With rev-vdW-DF2, we obtain for an adlayer of SiH on Co/Si-terminated CoSi(100) (1.17 nm² cell) (remark: not checked against measurements; the surface itself rearranges) a mean formation energy per adsorbate (13.7 per nm², against SiH4(g) and H2(g)) of -0.45 eV and a mean formation energy per adsorbate (14.5 per nm², against SiH4(g) and H2(g)) of -0.38 eV.

With RPBE//rev-vdW-DF2, we obtain for an adlayer of atomic Cl on Mo(111) (1.2 nm² cell) a mean formation energy per adsorbate (0.8 per nm², against Cl2(g)) of -2.61 eV, a mean formation energy per adsorbate (3.3 per nm², against Cl2(g)) of -2.69 eV, a mean formation energy per adsorbate (5.8 per nm², against Cl2(g)) of -2.70 eV, a mean formation energy per adsorbate (6.7 per nm², against Cl2(g)) of -2.62 eV, a mean formation energy per adsorbate (7.5 per nm², against Cl2(g)) of -2.50 eV and a mean formation energy per adsorbate (9.2 per nm², against Cl2(g)) of -2.18 eV.

With rev-vdW-DF2, we obtain for an adlayer of EtCp on Si-terminated CoSi2(111) (simulation cell of 1.49 nm² in the surface plane) (remark: not checked against measurements; lies above a mixture of thinner and denser layers in rev-vdW-DF2) a mean formation energy per adsorbate (3.4 per nm², against CH4(g) and H2(g)) of 6.67 eV.

Calculations on atomic carbon adsorbed as a layer on Ru(101̄1) (simulation cell of 0.93 nm² in the surface plane) with RPBE//rev-vdW-DF2 (remark: the surface itself rearranges) yield a mean formation energy per adsorbate (11.9 per nm², against CH4(g) and H2(g)) of 1.97 eV, a mean formation energy per adsorbate (13.0 per nm², against CH4(g) and H2(g)) of 1.99 eV and a mean formation energy per adsorbate (15.1 per nm², against CH4(g) and H2(g)) of 2.09 eV.

Calculations on an adlayer of NH2 on Al-terminated θ-CuAl2(001) (1.46 nm² cell) with RPBE//rev-vdW-DF2 (remark: not checked against measurements; the surface itself rearranges; at best metastable in rev-vdW-DF2; may be far too high, as forms that rebuild the surface were set aside) yield a mean formation energy per adsorbate (14.4 per nm², against NH3(g) and H2(g)) of -0.08 eV.

With rev-vdW-DF2, we obtain for an adlayer of Cp on Si-terminated IrSi(011) (axes b < a < c) (1.57 nm² cell) (remark: not checked against measurements) a mean formation energy per adsorbate (0.6 per nm², against CH4(g) and H2(g)) of 4.89 eV, a mean formation energy per adsorbate (1.3 per nm², against CH4(g) and H2(g)) of 4.86 eV, a mean formation energy per adsorbate (1.9 per nm², against CH4(g) and H2(g)) of 4.84 eV, a mean formation energy per adsorbate (2.5 per nm², against CH4(g) and H2(g)) of 4.82 eV, a mean formation energy per adsorbate (3.2 per nm², against CH4(g) and H2(g)) of 5.04 eV and a mean formation energy per adsorbate (3.8 per nm², against CH4(g) and H2(g)) of 5.20 eV.

With r²SCAN+rVV10//rev-vdW-DF2, we obtain for atomic Ti adsorbed on Al-terminated γ-TiAl(110) (simulation cell of 1.37 nm² in the surface plane) (remark: not checked against measurements; the energy of spin polarization is rev-vdW-DF2's; the slab's lower magnetic state isn't used) a mean formation energy per adsorbate (0.7 per nm², against Ti(s)) of 0.61 eV.

Calculations on an adlayer of MoCp on Si-terminated hexagonal MoSi2(10-11) (simulation cell of 1.78 nm² in the surface plane) with rev-vdW-DF2 (remark: not checked against measurements; lies above a mixture of thinner and denser layers in rev-vdW-DF2) yield a mean formation energy per adsorbate (2.8 per nm², against Mo(s), CH4(g) and H2(g)) of 4.46 eV.

Calculations on an adlayer of atomic I on Si-terminated PtSi(011) (axes b < a < c) (simulation cell of 1.58 nm² in the surface plane) with RPBE//rev-vdW-DF2 (remark: not checked against measurements) yield a mean formation energy per adsorbate (0.6 per nm², against I2(g)) of -1.32 eV, a mean formation energy per adsorbate (2.5 per nm², against I2(g)) of -1.31 eV, a mean formation energy per adsorbate (3.8 per nm², against I2(g)) of -1.30 eV, a mean formation energy per adsorbate (5.1 per nm², against I2(g)) of -1.27 eV, a mean formation energy per adsorbate (5.7 per nm², against I2(g)) of -1.06 eV and a mean formation energy per adsorbate (6.3 per nm², against I2(g)) of -0.90 eV.

With RPBE//rev-vdW-DF2, we obtain for an adlayer of atomic Si on Si-terminated MnP-type RhSi(011) (axes b < a < c) (simulation cell of 1.58 nm² in the surface plane) (remark: not checked against measurements) a mean formation energy per adsorbate (16.4 per nm², against SiH4(g) and H2(g)) of 0.02 eV and a mean formation energy per adsorbate (17.7 per nm², against SiH4(g) and H2(g)) of 0.07 eV.

Calculations on an adlayer of Cp on Si-terminated HfSi(210) (axes b < c < a) (1.07 nm² cell) with r²SCAN+rVV10//rev-vdW-DF2 (remark: not checked against measurements) yield a mean formation energy per adsorbate (0.9 per nm², against CH4(g) and H2(g)) of 5.13 eV, a mean formation energy per adsorbate (1.9 per nm², against CH4(g) and H2(g)) of 5.17 eV, a mean formation energy per adsorbate (2.8 per nm², against CH4(g) and H2(g)) of 5.28 eV and a mean formation energy per adsorbate (3.7 per nm², against CH4(g) and H2(g)) of 5.44 eV.

With RPBE//rev-vdW-DF2, we obtain for atomic phosphorus adsorbed as a layer on Rh(111) (simulation cell of 1.01 nm² in the surface plane) (remark: the surface itself rearranges) a mean formation energy per adsorbate (19.9 per nm², against PH3(g) and H2(g)) of -0.29 eV.

With RPBE//rev-vdW-DF2, we obtain for NH₂ overlayer on Pt(111) (simulation cell of 1.29 nm² in the surface plane) (remark: the surface itself rearranges) a mean formation energy per adsorbate (7.8 per nm², against NH3(g) and H2(g)) of 0.78 eV.

With RPBE//rev-vdW-DF2, we obtain for NH₂ overlayer on Cu(111) (simulation cell of 0.9 nm² in the surface plane) (remark: lies above a mixture of thinner and denser layers in rev-vdW-DF2) a mean formation energy per adsorbate (10.0 per nm², against NH3(g) and H2(g)) of 0.82 eV.

With optB88-vdW//rev-vdW-DF2, we obtain for atomic oxygen adsorbed as a layer on Si-terminated C54-TiSi₂(111) (simulation cell of 1.36 nm² in the surface plane) (remark: not checked against measurements) a mean formation energy per adsorbate (0.7 per nm², against O2(g)) of -3.60 eV.

With optB88-vdW//rev-vdW-DF2, we obtain for NiSi₂(111)-Si surface carrying an atomic O adlayer (simulation cell of 1.15 nm² in the surface plane) (remark: not checked against measurements; the surface itself rearranges; lies above a mixture of thinner and denser layers in rev-vdW-DF2) a mean formation energy per adsorbate (5.2 per nm², against O2(g)) of -2.79 eV and a mean formation energy per adsorbate (7.8 per nm², against O2(g)) of -2.97 eV.

With rev-vdW-DF2, we obtain for CH₃O overlayer on HfN(100) with both Hf and N exposed (simulation cell of 1.03 nm² in the surface plane) (remark: not checked against measurements; the surface itself rearranges; lies above a mixture of thinner and denser layers in rev-vdW-DF2; the program warned about an electronic state) a mean formation energy per adsorbate (10.7 per nm², against CH4(g), H2O(g) and H2(g)) of -0.40 eV.

With rev-vdW-DF2, we obtain for CHC overlayer on Ni(111) (simulation cell of 0.85 nm² in the surface plane) (remark: not checked against measurements) a mean formation energy per adsorbate (1.2 per nm², against CH4(g) and H2(g)) of 2.53 eV, a mean formation energy per adsorbate (2.4 per nm², against CH4(g) and H2(g)) of 2.53 eV, a mean formation energy per adsorbate (3.5 per nm², against CH4(g) and H2(g)) of 2.58 eV, a mean formation energy per adsorbate (4.7 per nm², against CH4(g) and H2(g)) of 2.63 eV, a mean formation energy per adsorbate (5.9 per nm², against CH4(g) and H2(g)) of 2.87 eV and a mean formation energy per adsorbate (7.1 per nm², against CH4(g) and H2(g)) of 3.02 eV.

With rev-vdW-DF2, we obtain for an adlayer of atomic F on Al-terminated Al3Ti(110) (1.4 nm² cell) (remark: not checked against measurements; the surface itself rearranges; lies above a mixture of thinner and denser layers in rev-vdW-DF2) a mean formation energy per adsorbate (6.4 per nm², against F2(g)) of -4.36 eV, a mean formation energy per adsorbate (8.6 per nm², against F2(g)) of -4.37 eV and a mean formation energy per adsorbate (10.7 per nm², against F2(g)) of -4.40 eV.

Calculations on an adlayer of CH3CH(CH2)CH3 on Al/Co-terminated CoAl(110) (0.91 nm² cell) with optB88-vdW//rev-vdW-DF2 (remark: not checked against measurements) yield a mean formation energy per adsorbate (1.1 per nm², against CH4(g) and H2(g)) of 2.03 eV, a mean formation energy per adsorbate (2.2 per nm², against CH4(g) and H2(g)) of 1.99 eV, a mean formation energy per adsorbate (3.3 per nm², against CH4(g) and H2(g)) of 2.01 eV, a mean formation energy per adsorbate (4.4 per nm², against CH4(g) and H2(g)) of 2.03 eV and a mean formation energy per adsorbate (5.5 per nm², against CH4(g) and H2(g)) of 2.66 eV.

Calculations on CH₃O overlayer on Ir(211) (simulation cell of 1.09 nm² in the surface plane) with RPBE//rev-vdW-DF2 (remark: the surface itself rearranges; a forced packing, past saturation) yield a mean formation energy per adsorbate (13.7 per nm², against CH4(g), H2O(g) and H2(g)) of 2.95 eV.

Calculations on an adlayer of atomic F on Ni/Si-terminated NiSi(010) (axes b < a < c) (1.16 nm² cell) with optB88-vdW//rev-vdW-DF2 (remark: not checked against measurements) yield a mean formation energy per adsorbate (0.9 per nm², against F2(g)) of -4.33 eV, a mean formation energy per adsorbate (3.5 per nm², against F2(g)) of -4.32 eV and a mean formation energy per adsorbate (6.9 per nm², against F2(g)) of -4.29 eV.

Calculations on an adlayer of atomic I on Al-terminated Al3Ta(110) (1.4 nm² cell) with optB88-vdW//rev-vdW-DF2 (remark: not checked against measurements; at best metastable in rev-vdW-DF2) yield a mean formation energy per adsorbate (7.2 per nm², against I2(g)) of -1.34 eV.

Calculations on SiH on Si-terminated t-WSi₂(112) (simulation cell of 1.24 nm² in the surface plane) with RPBE//rev-vdW-DF2 (remark: not checked against measurements; the surface itself rearranges; lies above a mixture of thinner and denser layers in rev-vdW-DF2; may be far too high, as forms that rebuild the surface were set aside) yield a mean formation energy per adsorbate (7.2 per nm², against SiH4(g) and H2(g)) of 0.05 eV.